Computed values

Calculations on a Ga atom (neighbours O at 1.80, 1.87, 1.87 and 1.88 Å; nearest metal Ga at 3.15 Å; 2.41 Å from the defect) at interstitial H (charge +1; as a hydroxyl; nearest metals Zn at 2.3 Å, Zn at 2.4 Å, Ga at 2.4 Å, Ga at 2.5 Å and In at 3.0 Å) in amorphous InGaZnO_x (In/Ga/Zn molar ratio 2/3/1) with LAK ΔSCF on r2SCAN geometries (remark: not checked against measurements; a learned potential made the glass; without the cell's charged background, about 0.2 eV higher per unit of positive charge) yield a core-electron binding energy shift ΔCEBE of Ga 2p from the Ga mean in the defect-free film of 0.41 eV.
Calculations on a Ga atom (bonded to 3 N at 1.98 to 2.06 Å and 1 Ga at 2.61 Å; 1.8 Å from the defect's centre; 6.1 Å into the GaN from the interface at the Ga face (0001) of GaN) at an N vacancy (charge -1; 6.0 Å into the GaN from the interface at the N face (000-1) of GaN) in a stack of Si3N4 on polar-face GaN with HSE06 ΔSCF (remark: atoms' shifts narrowly missed their lab check; one small model of the interface) yield a change in the same atom's Ga 2p binding energy on introducing the defect of -0.93 eV.
Calculations on a Ga atom (neighbours O at 1.82, 1.83, 1.86 and 1.88 Å; nearest metal Ga at 2.78 Å) in amorphous In-Ga oxide (In:Ga = 1:1) (defect-free, quenched sample 7) with HSE06 ΔSCF on r2SCAN geometries (remark: not checked against measurements; a learned potential made the glass) yield a core-electron binding energy shift ΔCEBE of Ga 2p from the Ga mean in the defect-free film of -0.04 eV.
With LAK ΔSCF on r2SCAN geometries, we obtain for a Ga atom (neighbours O at 1.84, 1.84 and 1.86 Å; H at 1.58 Å; nearest metal Zn at 2.84 Å; 1.58 Å from the defect) at an O vacancy holding two H (charge 0; as two H on metals; the missing O was bonded to 1 Ga and 3 Zn; nearest metals Zn at 1.6 Å, Ga at 2.0 Å, Zn at 2.2 Å, Zn at 2.3 Å and Ga at 3.3 Å) in amorphous Ga-Zn-O with Ga:Zn = 1:5 (remark: not checked against measurements; a learned potential made the glass) a core-electron binding energy shift ΔCEBE of Ga 2p from the Ga mean in the defect-free film of 0.18 eV.
With r2SCAN ΔSCF, we obtain for a Ga–vacancy defect pair (Ga_Si–V_C) in 4H-SiC (4H polytype, charge +1, on the C site with 4 Si at 1.89 Å and the Si site with 4 C at 1.89 to 1.90 Å, atom: Ga with 3 C at 1.97 Å, part of the defect) (remark: such values missed their lab check, which had only other elements) a ΔEB(Ga 2p) relative to Ga_Si (q = -1) of 1.39 eV, an initial-state component of the Ga 2p XPS chemical shift, referenced to gallium substituting for silicon in the -1 charge state of 1.52 eV and a final-state contribution to the Ga 2p core-level shift relative to Ga on the Si site in charge state -1 of -0.13 eV.
With HSE06 ΔSCF on r2SCAN geometries, we obtain for a Ga atom (with a share of the trapped electrons; neighbours O at 1.88 and 1.99 Å; H at 1.58 Å; nearest metal Ga at 2.40 Å; 1.0 Å from the defect) at an O vacancy with one H 2.3 Å away (charge -1; as H on metal; the missing O was bonded to 3 Ga; the metals nearest to the vacant site are Ga at 1.0 Å, Ga at 1.7 Å, Ga at 3.0 Å, Ga at 3.5 Å and Ga at 3.6 Å) in Ga2O3 in the amorphous phase (remark: not checked against measurements; a learned potential made the glass; metals trap two of the electrons; includes a lasting rearrangement of the glass; without the cell's charged background, about 0.2 eV higher per unit of positive charge) a core-electron binding energy shift ΔCEBE of Ga 2p from the Ga mean in the defect-free film of -0.38 eV.
Calculations on a Ga atom (bonded to 3 N at 1.97 to 2.08 Å and 1 Ga at 2.66 Å; 1.8 Å from the defect's centre; 6.1 Å into the GaN from the interface at the Ga face (0001) of GaN) at an N vacancy (charge -1; 6.2 Å into the GaN from the interface at the N face (000-1) of GaN) in a stack of Al0.25Ga0.75N grown pseudomorphically on GaN(0001) with r2SCAN ΔSCF on HSE06 geometries (remark: atoms' shifts narrowly missed their lab check; one small model of the interface; the alloy is an ordered stand-in) yield a Ga 2p binding energy shift referenced to the average in the interior of defect-free GaN of -0.85 eV.
Calculations on a Ga atom (with a share of the trapped electrons; neighbours O at 1.87, 1.88 and 1.98 Å; nearest metal Ga at 2.54 Å; 2.83 Å from the defect) at interstitial H (charge -1; as a hydroxyl; nearest metals Ga at 2.4 Å, Ga at 2.6 Å, Zn at 2.7 Å, Ga at 2.8 Å and Ga at 2.8 Å) in amorphous Ga-Zn-O with Ga:Zn = 1:1 with LAK ΔSCF on r2SCAN geometries (remark: not checked against measurements; a learned potential made the glass; metals trap two of the electrons; without the cell's charged background, about 0.2 eV higher per unit of positive charge) yield a core-electron binding energy shift ΔCEBE of Ga 2p from the Ga mean in the defect-free film of -0.58 eV.
Calculations on a Ga atom (with a share of the trapped electrons; neighbours O at 1.88, 1.89 and 2.01 Å; nearest metal Zn at 2.39 Å; 3.34 Å from the defect) at interstitial H (charge -1; as a hydroxyl; nearest metals Ga at 2.5 Å, Zn at 2.6 Å, Ga at 2.7 Å, Zn at 2.7 Å and Zn at 2.9 Å) in amorphous Ga-Zn-O with Ga:Zn = 2:1 with r2SCAN ΔSCF (remark: not checked against measurements; a learned potential made the glass; metals trap two of the electrons; includes a lasting rearrangement of the glass; without the cell's charged background, about 0.2 eV higher per unit of positive charge) yield a core-electron binding energy shift ΔCEBE of Ga 2p from the Ga mean in the defect-free film of -0.83 eV.
Calculations on a Ga atom (with a share of the trapped electrons; neighbours O at 1.92, 1.92 and 1.99 Å; nearest metal In at 2.72 Å; 2.61 Å from the defect) at interstitial H (charge -1; as a hydroxyl; nearest metals Ga at 2.3 Å, Ga at 2.4 Å, In at 2.5 Å, Ga at 2.6 Å and In at 2.9 Å) in amorphous In-Ga-Zn oxide (In:Ga:Zn = 1:2:1) with LAK ΔSCF on r2SCAN geometries (remark: not checked against measurements; a learned potential made the glass; metals trap two of the electrons, and in HSE06 such forms are almost never as stable as charge +1; includes a lasting rearrangement of the glass; without the cell's charged background, about 0.2 eV higher per unit of positive charge) yield a core-electron binding energy shift ΔCEBE of Ga 2p from the Ga mean in the defect-free film of -0.03 eV.
Calculations on a Ga atom (neighbours O at 1.82, 1.82, 1.90 and 1.95 Å; nearest metal Ga at 2.79 Å; 1.64 Å from the defect) at an O vacancy (charge +2; the missing O was bonded to 2 In, 1 Ga and 1 Zn; nearest metals Ga at 1.6 Å, Zn at 1.9 Å, In at 2.5 Å, In at 2.7 Å and In at 3.3 Å) in amorphous InGaZnO_x (In/Ga/Zn molar ratio 2/1/2) with r2SCAN ΔSCF (remark: not checked against measurements; a learned potential made the glass; includes a lasting rearrangement of the glass; without the cell's charged background, about 0.2 eV higher per unit of positive charge) yield a core-electron binding energy shift ΔCEBE of Ga 2p from the Ga mean in the defect-free film of 0.55 eV.
Calculations on a Ga atom (with a share of the trapped electrons; neighbours O at 1.89, 1.95 and 2.01 Å; nearest metal In at 2.78 Å; 1.53 Å from the defect) at an O vacancy (charge 0; the missing O was bonded to 3 Ga; nearest metals Ga at 1.5 Å, In at 2.2 Å, Ga at 2.8 Å, Ga at 2.9 Å and Ga at 3.4 Å) in amorphous In-Ga-O with In:Ga = 1:2 with r2SCAN ΔSCF (remark: not checked against measurements; a learned potential made the glass) yield a core-electron binding energy shift ΔCEBE of Ga 2p from the Ga mean in the defect-free film of -0.66 eV.
Calculations on a Ga atom (with a share of the trapped electrons; neighbours O at 1.84, 1.94 and 2.00 Å; nearest metal Ga at 2.46 Å; 1.52 Å from the defect) at an O vacancy (charge 0; the missing O was bonded to 3 Ga; nearest metals Ga at 1.5 Å, Ga at 1.6 Å, Ga at 2.1 Å, Ga at 3.6 Å and Ga at 3.7 Å) in amorphous Ga-Zn-O with Ga:Zn = 5:1 with LAK ΔSCF on r2SCAN geometries (remark: not checked against measurements; a learned potential made the glass) yield a core-electron binding energy shift ΔCEBE of Ga 2p from the Ga mean in the defect-free film of -0.16 eV.
Calculations on a Cu dopant on a Ga site in GaP (charge -2, atom: Ga with 4 P at 2.32 to 2.38 Å, 3.8 Å from the defect) with PBEsol ΔSCF on r2SCAN geometries (remark: such values missed their lab check, which had only other elements; one k-point can split like atoms by about 0.3 eV) yield a Ga 2p core-level shift relative to the perfect crystal of -0.66 eV.
Calculations on the metal atom (of those within 4 Å) whose 1s level changes most at an O vacancy (charge +2) in amorphous In-Ga-Zn oxide (In:Ga:Zn = 1:3:6) with HSE06 ΔSCF on r2SCAN geometries (remark: not checked against measurements; a learned potential made the glass; without the cell's charged background, about 0.2 eV higher per unit of positive charge; most sites include a lasting rearrangement of the glass) yield a Ga 2p BE shift vs. the defect-free film's Ga mean (average of 7 Ga sites) of 0.48 eV, a lower end of the range of Ga 2p binding-energy shifts ΔEb at 7 Ga sites (zero at the Ga mean of the film without defects) of -0.18 eV, a ΔBE(Ga 2p) relative to the Ga mean in the defect-free film (max of 7 Ga sites) of 0.93 eV, an In 3d BE shift vs. the defect-free film's In mean (average of 6 In sites) of 0.53 eV, a lower end of the range of In 3d binding-energy shifts ΔEb at 6 In sites (zero at the In mean of the film without defects) of 0.14 eV and a ΔBE(In 3d) relative to the In mean in the defect-free film (max of 6 In sites) of 0.79 eV.
With LAK ΔSCF on r2SCAN geometries, we obtain for a Ga atom (with a share of the trapped electrons; neighbours O at 1.86, 1.88 and 2.03 Å; nearest metal Ga at 2.48 Å; 1.64 Å from the defect) at an O vacancy holding one H (charge -1; as H on metal; the missing O was bonded to 1 In, 2 Ga and 1 Zn; nearest metals Ga at 1.6 Å, Ga at 1.6 Å, Zn at 2.1 Å, In at 2.1 Å and In at 3.7 Å) in amorphous InGaZnO_x (In/Ga/Zn molar ratio 2/1/1) (remark: not checked against measurements; a learned potential made the glass; it may ionize in a larger cell; metals trap two of the electrons, and in HSE06 such forms are almost never as stable as charge +1; without the cell's charged background, about 0.2 eV higher per unit of positive charge) a core-electron binding energy shift ΔCEBE of Ga 2p from the Ga mean in the defect-free film of -0.33 eV.
With r2SCAN ΔSCF, we obtain for a Ga atom (with a share of the trapped electrons; neighbours O at 1.89, 1.94 and 1.95 Å; nearest metal In at 2.62 Å; 2.57 Å from the defect) at interstitial H (charge -1; as a hydroxyl; nearest metals In at 2.5 Å, Ga at 2.6 Å, Ga at 2.6 Å, In at 3.0 Å and Ga at 3.2 Å) in amorphous In-Ga-O with In:Ga = 1:5 (remark: not checked against measurements; a learned potential made the glass; metals trap two of the electrons, and in HSE06 such forms are almost never as stable as charge +1; without the cell's charged background, about 0.2 eV higher per unit of positive charge) a core-electron binding energy shift ΔCEBE of Ga 2p from the Ga mean in the defect-free film of -0.38 eV.
With r2SCAN ΔSCF on HSE06 geometries, we obtain for a Ga atom (bonded to 1 H at 1.77 Å, 3 N at 1.98 to 2.09 Å and 1 O at 2.04 Å; bonded to the added H; 0.7 Å into the GaN from the interface at the Ga face (0001) of GaN) at interstitial H (charge -1; 0.1 Å into the amorphous Al2O3 from the interface at the Ga face (0001) of GaN) in a stack of Al2O3 layer on the (0001) surface of GaN (remark: atoms' shifts narrowly missed their lab check; one small model of the interface; the glass has partly ordered) a change in the same atom's Ga 2p binding energy on introducing the defect of -0.82 eV.
With PBEsol ΔSCF on HSE06 geometries, we obtain for a Ga atom (bonded to 1 H at 1.54 Å and 3 N at 1.97 to 2.01 Å; bonded to the added H; 0.7 Å into the GaN from the interface) at an N vacancy with added 2 H (charge 0; spin moment 1 μB; 0.3 Å into the amorphous SiO2 from the interface) in a stack of SiO2 layer on the (1-100) surface of GaN (remark: atoms' shifts narrowly missed their lab check; one small model of the interface; the mean of any spin-split line; atoms move off their sites; a lower structure may be missing) a change in the same atom's Ga 2p binding energy on introducing the defect of -0.34 eV.
Calculations on a Ga atom (with a share of the trapped electrons; neighbours O at 1.89, 1.90 and 1.90 Å; nearest metal Zn at 2.65 Å; 2.68 Å from the defect) at interstitial H (charge -1; as a hydroxyl; nearest metals In at 2.6 Å, In at 2.6 Å, Ga at 2.7 Å, In at 2.7 Å and Ga at 3.0 Å) in amorphous InGaZnO_x (In/Ga/Zn molar ratio 3/2/1) with LAK ΔSCF on r2SCAN geometries (remark: not checked against measurements; a learned potential made the glass; it may ionize in a larger cell; metals trap two of the electrons, and in HSE06 such forms are almost never as stable as charge +1; without the cell's charged background, about 0.2 eV higher per unit of positive charge) yield a core-electron binding energy shift ΔCEBE of Ga 2p from the Ga mean in the defect-free film of -1.41 eV.
Calculations on a Ga atom (neighbours O at 1.80, 1.83 and 1.83 Å; H at 1.70 Å; nearest metal Zn at 3.16 Å; 1.7 Å from the defect) at an O vacancy holding one H (charge +1; as H on metal; the missing O was bonded to 1 In, 1 Ga and 1 Zn; nearest metals Ga at 1.9 Å, Zn at 1.9 Å, In at 2.2 Å, Ga at 3.5 Å and Ga at 3.5 Å) in amorphous InGaZnO4 cooled from the melt at 3 K/ps with LAK ΔSCF on r2SCAN geometries (remark: not checked against measurements; a learned potential made the glass; without the cell's charged background, about 0.2 eV higher per unit of positive charge) yield a core-electron binding energy shift ΔCEBE of Ga 2p from the Ga mean in the defect-free film of 0.61 eV.
With PBEsol ΔSCF on HSE06 geometries, we obtain for a Ga atom (bonded to 3 O at 1.88 to 2.06 Å and 1 Zn at 2.38 Å; 1.7 Å from the defect's centre; 2.2 Å into the amorphous InGaZn4O7 from the interface) at an O vacancy (charge 0; 1.0 Å into the amorphous InGaZn4O7 from the interface) in a stack of a-Al2O3/a-InGaZn4O7 stack (remark: atoms' shifts narrowly missed their lab check; one small model of the interface; includes a wider rearrangement of the stack; atoms move off their sites) a core-level shift (CLS) of Ga 2p from its mean binding energy inside the pristine (defect-free) amorphous InGaZn4O7 of -0.31 eV, an initial-state component of the Ga 2p binding-energy shift, referenced to the average peak position inside the pristine a-InGaZn4O7 of 0.20 eV and a screening contribution to the Ga 2p binding-energy shift with respect to the average inside the a-InGaZn4O7 without the defect of -0.51 eV.
With HSE06 ΔSCF on r2SCAN geometries, we obtain for a Ga atom (with a share of the trapped electrons; neighbours O at 1.91, 1.98 and 2.02 Å; nearest metal Ga at 2.65 Å; 1.55 Å from the defect) at an O vacancy holding one H (charge -1; as H on metal; the missing O was bonded to 2 Ga and 1 Zn; nearest metals Ga at 1.5 Å, Ga at 1.5 Å, Zn at 2.1 Å, Zn at 3.5 Å and Zn at 3.6 Å) in amorphous InGaZnO_x (In/Ga/Zn molar ratio 1/4/1) (remark: not checked against measurements; a learned potential made the glass; metals trap two of the electrons, and in HSE06 such forms are almost never as stable as charge +1; without the cell's charged background, about 0.2 eV higher per unit of positive charge) a core-electron binding energy shift ΔCEBE of Ga 2p from the Ga mean in the defect-free film of -0.58 eV.
With PBEsol ΔSCF on r2SCAN geometries, we obtain for a Ga–Li defect pair (Ga_As–Li_i) in GaAs (charge -1, atom: Ga with 4 Ga at 2.34 to 2.41 Å and 1 Li at 2.43 Å, part of the defect) (remark: such values missed their lab check, which had only other elements; one k-point can split like atoms by about 0.3 eV) a Ga 2p core-level shift relative to the perfect crystal of -1.59 eV.